HCOOH* decomposition into HCO* and OH* on the Ru(0001) surface carrying 2.5 acac groups per nm², 1.59 nm² cell, acac: acetylacetonate
functional: harmonic transition-state theory on r²SCAN+rVV10//rev-vdW-DF2
remark: the same calculation in rev-vdW-DF2 missed its lab check on clean surfaces' barriers; any barrier to entering the layer is left out
log10 of the unblocked reaction probability per gas-surface encounter at 300 °C (no blocking by the layer): 0.0